crystal & case & theory & remark & result \\
\hline
Ge(100)-(2×1), with one OH and one H on each dimer, and every OH on the same side of the row & C atom (in C2H6In; bonded to 3 H and In; one of 2 alike) of the adsorbed product of the step O-H* + InMe3 → O-InMe2* + CH4, coverage 0.78 per nm² & r²SCAN ΔSCF on r²SCAN+rVV10 geometries & its lab check passed, but had no case like this; the product may have lower forms & core-level C 1s binding energy (from the vacuum level of the adsorbate-free surface, calibrated to one measured line) 288.39 eV \\
AlN(0001) surface with three F atoms per four surface Al atoms & C atom (bonded to 3 H and Ga) of intact adsorbed GaMe3, coverage 1.00 per nm² & r²SCAN ΔSCF on r²SCAN+rVV10 geometries & its lab check passed, but had no case like this; the slab has an unscreened polarization field; the slab's own field lowers the top's lines by roughly 0.55 eV against the substrate's; at best metastable, as a reacted form is lower; a bond of the surface opens & core-level C 1s binding energy (from the vacuum level of the adsorbate-free surface, calibrated to one measured line) 289.53 eV \\
bare Ir(111) & C atom (in C4H12N2Ti; bonded to 3 H and N; one of 4 alike) of the adsorbed product of the step Ti(NMe2)3* → Ti(NMe2)2* + NMe2* (earlier: Ti(NMe2)4 dissociates at its bond to NMe2), coverage 0.98 per nm² & PBEsol ΔSCF on r²SCAN+rVV10 geometries & its lab check passed, but had no case like this; the product may have lower forms & core-level C 1s binding energy (from the Fermi level, calibrated to one measured line) 285.24 eV \\
clean GaN(10-10) slab & C atom (in C6O5W; bonded to O and W; one of 4 alike) of reacted W(CO)6 (split into C6O5W (on Ga and N) and O (on Ga)), coverage 1.01 per nm² & PBEsol ΔSCF on r²SCAN+rVV10 geometries & its lab check passed, but had no case like this; other products may be lower; less sure, as electrons probably drifted into a level that the hole pulls down & core-level C 1s binding energy (from the vacuum level of the adsorbate-free surface, calibrated to one measured line) 291.83 eV \\
pristine anatase TiO$_2$(101) & C atom (bonded to 3 H and C) of intact adsorbed EtSH, coverage 0.86 per nm² & HSE06 ΔSCF on r²SCAN+rVV10 geometries & its lab check passed, but had no case like this & core-level C 1s binding energy (from the vacuum level of the adsorbate-free surface, calibrated to one measured line) 290.46 eV \\
clean Rh(111) surface & C atom (bonded to H and 2 C, and to Rh of the surface; one of 3 alike) of intact adsorbed Pt(MeCp)Me3, coverage 1.01 per nm² & RPBE ΔSCF on r²SCAN+rVV10 geometries & its lab check passed, but had no case like this; partly dissociated, with a bond stretched by over 18% & core-level C 1s binding energy (from the Fermi level, calibrated to one measured line) 283.77 eV \\
a-InGaZnO$_4$ functionalized with OH at 6.9 groups/nm² & C atom (bonded to 2 H, N and C; one of 4 alike) of intact adsorbed Hf(NEtMe)4, coverage 0.43 per nm² & HSE06 ΔSCF on r²SCAN+rVV10 geometries & its lab check passed, but had no case like this; one small patch, and a learned potential made the glass; the surface is metastable, as it has a lower form; at best metastable, as a reacted form is lower & core-level C 1s binding energy (from the vacuum level of the adsorbate-free surface, calibrated to one measured line) 290.30 eV \\
hydroxylated α-Al$_2$O$_3$(1-102) substrate with 4.1 × 10¹⁴ terminal and 4.1 × 10¹⁴ bridging OH groups per cm² & C atom (bonded to 3 H and C; 3.3 Å above the adsorbate-free surface's top heavy atom) of intact adsorbed acetylacetone (enol), coverage 0.82 per nm² & r²SCAN ΔSCF on r²SCAN+rVV10 geometries & at best metastable, as a reacted form is lower & core-level C 1s binding energy (from the vacuum level of the adsorbate-free surface, calibrated to one measured line) 290.94 eV \\
hydroxylated m-HfO$_2$(-111) slab with 2.3 singly coordinated and 2.3 bridge-bonded OH groups per nm² of surface & C atom (bonded to 3 H and C; one of 4 alike) of intact adsorbed SiH2(NEt2)2, coverage 0.57 per nm² & PBEsol ΔSCF on r²SCAN+rVV10 geometries & its lab check passed, but had no case like this & core-level C 1s binding energy (from the vacuum level of the adsorbate-free surface, calibrated to one measured line) 289.48 eV \\
Si(100)-(2×1) with every dimer capped by one OH and one H, the OH groups aligned on one side of the row & C atom (in a molecule with no bond to the surface; bonded to 3 H and Si; one of 3 alike) of intact adsorbed SiMe3(OMe), coverage 0.85 per nm² & r²SCAN ΔSCF on r²SCAN+rVV10 geometries & its lab check passed, but had no case like this; the surface is metastable, as it has a lower form & core-level C 1s binding energy (from the vacuum level of the adsorbate-free surface, calibrated to one measured line) 289.48 eV \\
clean Pt(111) surface & C atom (bonded to N and 2 C, and to Pt of the surface) of intact adsorbed aniline, coverage 0.94 per nm² & RPBE ΔSCF on r²SCAN+rVV10 geometries & its lab check passed, but had no case like this & core-level C 1s binding energy (from the Fermi level, calibrated to one measured line) 285.47 eV \\
bare NiSi(010), in the setting Pnma, whose b is the shortest axis & C atom (bonded to 3 C and N; C-C 1.52 to 1.53 Å, C-N 1.53 Å) of intact adsorbed SiH2(NHtBu)2, coverage 0.44 per nm² & PBEsol ΔSCF on r²SCAN+rVV10 geometries & its lab check passed, but had no case like this; the thin slab distorts; the surface is metastable, as it has a lower form & core-level C 1s binding energy (from the Fermi level, calibrated to one measured line) 286.69 eV \\
bare bixbyite In2O3(111) & C atom (bonded to 3 H and N; one of 2 alike) of intact adsorbed SiMe3(NMe2), coverage 0.56 per nm² & HSE06 ΔSCF on r²SCAN+rVV10 geometries & its lab check passed, but had no case like this & core-level C 1s binding energy (from the vacuum level of the adsorbate-free surface, calibrated to one measured line) 291.47 eV \\
clean W(110) surface & C atom (in C5H5; bonded to H and 2 C, and to 2 W of the surface) of the adsorbed product of the step CoCp2 → Co(C5H5)* + C5H5*, coverage 0.88 per nm² & PBEsol ΔSCF on r²SCAN+rVV10 geometries & its lab check passed, but had no case like this; the product may have lower forms & core-level C 1s binding energy (from the Fermi level, calibrated to one measured line) 284.41 eV \\
a-Ta$_2$O$_5$ functionalized with OH at 4.7 groups/nm² & C atom (in C3H9Si; bonded to 3 H and Si; one of 3 alike) of reacted SiMe3Cl (split into C3H9Si (on O) and Cl (with no bond to the surface)), coverage 0.79 per nm² & HSE06 ΔSCF on r²SCAN+rVV10 geometries & its lab check passed, but had no case like this; one small patch, and a learned potential made the glass; the surface is metastable, as it has a lower form; other products may be lower & core-level C 1s binding energy (from the vacuum level of the adsorbate-free surface, calibrated to one measured line) 288.24 eV \\
(2×2)-O/Ru(0001) (0.25 ML, hcp hollow) & C atom (bonded to 3 H and C; C-C 1.53 Å) of intact adsorbed ZnEt2, coverage 0.57 per nm² & PBEsol ΔSCF on r²SCAN+rVV10 geometries & its lab check passed, but had no case like this; at best metastable, as a reacted form is lower & core-level C 1s binding energy (from the Fermi level, calibrated to one measured line) 284.08 eV \\
(2×1)-reconstructed Si$_{0.5}$Ge$_{0.5}$(100) with each dimer atom capped by a single H & C atom (in C2H2; bonded to H and C, and to Ge of the surface) of reacted C2H2 (inserted into a surface Ge-Si bond), coverage 0.82 per nm² & HSE06 ΔSCF on r²SCAN+rVV10 geometries & one random arrangement of the alloy; other products may be lower; less sure, as electrons probably drifted into a level that the hole pulls down & core-level C 1s binding energy (from the vacuum level of the adsorbate-free surface, calibrated to one measured line) 288.55 eV \\
clean Ta(110) surface & C atom (in C3H9Si; bonded to 3 H and Si, and to Ta of the surface; one of 2 alike) of the adsorbed product of the step SiHMe3 → SiMe3* + H*, coverage 0.81 per nm² & RPBE ΔSCF on r²SCAN+rVV10 geometries & its lab check passed, but had no case like this; the product may have lower forms & core-level C 1s binding energy (from the Fermi level, calibrated to one measured line) 283.94 eV \\
hydroxylated MgO(111) surface with 13.1 bridging OH groups per nm² & C atom (bonded to 3 H and N; C-N 1.45 Å; one of 6 alike) of intact adsorbed Hf(NMe2)4, coverage 1.09 per nm² & HSE06 ΔSCF on r²SCAN+rVV10 geometries & its lab check passed, but had no case like this & core-level C 1s binding energy (from the vacuum level of the adsorbate-free surface, calibrated to one measured line) 289.07 eV \\
clean InAs(110) slab & C atom (in C3H9Si; bonded to 3 H and Si; one of 3 alike) of the adsorbed product of the step SiMe3(NMe2) → SiMe3* + NMe2*, coverage 0.64 per nm² & HSE06 ΔSCF on r²SCAN+rVV10 geometries & its lab check passed, but had no case like this; the product may have lower forms & core-level C 1s binding energy (from the vacuum level of the adsorbate-free surface, calibrated to one measured line) 288.76 eV \\
clean Au(111) surface & C atom (in C3H9Si; bonded to 3 H and Si; one of 3 alike) of the adsorbed product of the step SiMe3(NMe2) → SiMe3* + NMe2*, coverage 0.86 per nm² & PBEsol ΔSCF on r²SCAN+rVV10 geometries & its lab check passed, but had no case like this; the real surface's full reconstruction is left out; the product may have lower forms & core-level C 1s binding energy (from the Fermi level, calibrated to one measured line) 283.55 eV \\
α-cristobalite SiO$_2$(101) with 4.9 Q³ silanols/nm² & C atom (in C10H10O3Sc; bonded to H, O and 2 C; one of 2 alike) of the adsorbed product of the step O-Sc(C5H5)2* + O3 → O-Sc(C5H5)(C5H5O3)* (earlier: ScCp3 binds at O-H and loses Cp as CpH), coverage 0.61 per nm² & r²SCAN ΔSCF on r²SCAN+rVV10 geometries & its lab check passed, but had no case like this; the product may have lower forms & core-level C 1s binding energy (from the vacuum level of the adsorbate-free surface, calibrated to one measured line) 291.67 eV \\
amorphous Si3N4 with 4.3 F and 4.3 NH per nm² & C atom (bonded to H and 2 C; one of 3 alike) of intact adsorbed pyridine, coverage 0.86 per nm² & r²SCAN ΔSCF on r²SCAN+rVV10 geometries & its lab check passed, but had no case like this; one small patch, and a learned potential made the glass; the surface is metastable, as it has a lower form; less sure, as electrons probably drifted into a level that the hole pulls down & core-level C 1s binding energy (from the vacuum level of the adsorbate-free surface, calibrated to one measured line) 291.20 eV \\
clean (010) surface of β-Ga$_2$O$_3$ & C atom (bonded to O and 2 C, and to O of the surface) of intact adsorbed acetylacetone (enol), coverage 0.73 per nm² & HSE06 ΔSCF on r²SCAN+rVV10 geometries & its lab check passed, but had no case like this; the surface is metastable, as it has a lower form; at best metastable, as a reacted form is lower; a bond of the surface opens & core-level C 1s binding energy (from the vacuum level of the adsorbate-free surface, calibrated to one measured line) 293.28 eV \\